Task: estimate the HSE06 result for the (110) facet of Ba4P2O (space group Cmce) (half a plane of O termination above P, from the bulk band edges).
Answer: electron affinity χ 1.61 eV

Task: estimate the r²SCAN result for the (101) facet of CaSnO3 (space group Imma) (O termination above Sn2O2, from the bulk band edges).
Answer: electron affinity χ 3.19 eV

Q: What does HSE06 give for the (02-21) surface of Sr3CaIrO6 (space group R-3c) (ending in O over SrCaO (out of SrCaO2) and O, from the bulk band edges)?
A: The electron affinity χ is 2.27 eV.

Task: estimate the r²SCAN result for the (101) surface of Zr3Pd4Bi2Sb2 (space group I-42m) (ending in Pd over ZrSb, from the bulk band edges).
Answer: electron affinity χ 3.69 eV

Task: estimate the r2SCAN+U result for the (11-1) surface of Y2CoF8 (space group C2/m) (ending in F over YF, F and F, from the bulk band edges).
Answer: electron affinity χ 2.98 eV

Task: estimate the r²SCAN result for the (010) surface of Mg2ZnSeS2 (space group Cmc21) (ending in Mg2ZnSeS2 over Mg2ZnSeS2, from the bulk band edges).
Answer: electron affinity χ 3.14 eV

Task: estimate the r2SCAN+U result for the (001) surface of orthorhombic YFeO3 (space group Pnma) (ending in O over 2 O and Y, from the bulk band edges).
Answer: electron affinity χ 2.79 eV

Q: What does r²SCAN give for the (110) facet of AuSc3O6 (space group P-1) (O termination above O and O, from the bulk band edges)?
A: The electron affinity χ is 4.43 eV.

Q: What does r²SCAN give for the (0001) facet of ScAlCO (space group R-3m) (half a plane of Sc termination above O, from the bulk band edges)?
A: The electron affinity χ is 1.91 eV.

Task: estimate the HSE06 result for the (0001) facet of dolomite CaMg(CO3)2 (half a plane of Ca termination above CO3, from the bulk band edges).
Answer: electron affinity χ -0.15 eV

Task: estimate the r2SCAN+rVV10 result for the (110) facet of CuInSiTe4 (space group I-4) (Te termination above Si, from the bulk band edges).
Answer: electron affinity χ 4.03 eV

Q: What does HSE06 give for the (010) facet of C5A3 (Ca5Al6O14) (2 O (out of CaO2) termination above half a plane of Al2O2, Ca (out of CaO2) and 2 O, from the bulk band edges)?
A: The electron affinity χ is 1.41 eV.